Computed values

Rh substituting for Zr in HfZrO₄ (HZO) (#65) was studied in DD-RSH-CAM (remark: this charge state isn't settled), where its distance from the Rh atom to its nearest neighbour, O (charge -1) equals 2.07 Å, its displacement of the Rh atom from the lattice site (charge -1) equals 0.00 Å, its distance from the Rh atom to its nearest neighbour, O (charge -2) equals 2.12 Å, its displacement of the Rh atom from the lattice site (charge -2) equals 0.00 Å, its distance from the Rh atom to its nearest neighbour, O (charge -3) equals 2.25 Å and its displacement of the Rh atom from the lattice site (charge -3) equals 0.00 Å.
Within r²SCAN, Rh substituting for Ti in Pb₂ZrTiO₆ (PZT 50/50) (#160) is found to have a distance from the Rh atom to its nearest neighbour, O (charge -1) of 2.03 Å, a displacement of the Rh atom from the lattice site (charge -1) of 0.12 Å, a distance from the Rh atom to its nearest neighbour, O (charge -3) of 2.03 Å and a displacement of the Rh atom from the lattice site (charge -3) of 0.80 Å.
Rh substituting for Hf in ferroelectric orthorhombic hafnium oxide was studied in HSE06, where its distance from the Rh atom to its nearest neighbour, O (charge -1) equals 1.99 Å, its displacement of the Rh atom from the lattice site (charge -1) equals 0.34 Å, its distance from the Rh atom to its nearest neighbour, O (charge -2) equals 2.06 Å, its displacement of the Rh atom from the lattice site (charge -2) equals 0.33 Å, its distance from the Rh atom to its nearest neighbour, O (charge -3) equals 2.00 Å and its displacement of the Rh atom from the lattice site (charge -3) equals 0.95 Å.